First-principles data

compound & system & method & remark & E(strained) − E(stress-free) [meV per formula unit] & average in-plane normal stress (positive in tension) [GPa] \\
\hline
Ba$_{3}$Hf$_{2}$O$_{7}$ in the Ruddlesden-Popper structure & (001) film at -2% biaxial strain, space group Ccce & r²SCAN+rVV10 & not checked against measurements; its symmetry isn't settled & 161.5 & -7.1 \\
perovskite compound GdScO$_{3}$ & (111) film at -2% biaxial strain, space group P21/c & DFT-LDA & not checked against measurements & 38.5 & -4.4 \\
perovskite compound PbTiO$_{3}$ & (111) film at +2% biaxial strain, space group Cm & r²SCAN+rVV10 & not checked against measurements & 101.5 & 6.5 \\
perovskite LaLuO3 & (110) film at -2% biaxial strain, space group Pnma & DFT-LDA & not checked against measurements & 21.4 & -3.5 \\
Sr$_{4}$Hf$_{3}$O$_{10}$ in the Ruddlesden-Popper structure & (001) film at -2% biaxial strain, space group P21/c & DFT-LDA & not checked against measurements; the Ruddlesden-Popper cell can't hold tilts that may lower it & 141.9 & -3.4 \\